DFT results

formula; space group; functional; result
F6 Mn2 Zn1; P4_2/mnm, No. 136; r2SCAN+U; "average on-site harmonic force constant for zinc 170 N/m; average on-site harmonic force constant for manganese 164 N/m; average on-site harmonic force constant for fluorine 97 N/m"
Gd2 Ge1 I2; P-3m1, No. 164; r2SCAN+rVV10; "average on-site harmonic force constant for gadolinium 106 N/m; average on-site harmonic force constant for germanium 109 N/m; average on-site harmonic force constant for iodine 54 N/m"
CeFe2Si2; I4/mmm; r²SCAN; "average on-site harmonic force constant for cerium 145 N/m; average on-site harmonic force constant for iron 131 N/m; average on-site harmonic force constant for silicon 160 N/m"
C2H8Cl2MnN4O2; Iba2, No. 45; r2SCAN+rVV10; "average on-site harmonic force constant for manganese 109 N/m; average on-site harmonic force constant for carbon 959 N/m; average on-site harmonic force constant for oxygen 428 N/m; average on-site harmonic force constant for nitrogen 870 N/m; average on-site harmonic force constant for hydrogen 268 N/m; average on-site harmonic force constant for chlorine 55 N/m"
3C-gallium(III) phosphide; -; r²SCAN; "average on-site harmonic force constant for gallium 172 N/m; average on-site harmonic force constant for phosphorus 206 N/m"
O7 Sr1 Ti2 Zn2; Imm2, No. 44; r²SCAN; "average on-site harmonic force constant for strontium 119 N/m; average on-site harmonic force constant for zinc 149 N/m; average on-site harmonic force constant for titanium 449 N/m; average on-site harmonic force constant for oxygen 203 N/m"
Ba1 F5 Ni1; P2_12_12_1, No. 19; r2SCAN+U; "average on-site harmonic force constant for barium 90 N/m; average on-site harmonic force constant for nickel 504 N/m; average on-site harmonic force constant for fluorine 121 N/m"
Er1 Ge1 Li1; P-62m, No. 189; r²SCAN; "average on-site harmonic force constant for lithium 55 N/m; average on-site harmonic force constant for erbium 105 N/m; average on-site harmonic force constant for germanium 103 N/m"
TaVO4; P21/c; r2SCAN+U; "average on-site harmonic force constant for tantalum 427 N/m; average on-site harmonic force constant for vanadium 276 N/m; average on-site harmonic force constant for oxygen 223 N/m"
Co3(C2O4)(SeO3)2; C2/m; r2SCAN+U; "average on-site harmonic force constant for cobalt 172 N/m; average on-site harmonic force constant for carbon 857 N/m; average on-site harmonic force constant for selenium 532 N/m; average on-site harmonic force constant for oxygen 313 N/m"
Co1 O6 Pt3; Cmmm, No. 65; r2SCAN+U; "average on-site harmonic force constant for cobalt 113 N/m; average on-site harmonic force constant for platinum 596 N/m; average on-site harmonic force constant for oxygen 290 N/m"
Au3 Ge1 Sr1; P4/nmm, No. 129; r²SCAN; "average on-site harmonic force constant for strontium 47 N/m; average on-site harmonic force constant for gold 80 N/m; average on-site harmonic force constant for germanium 131 N/m"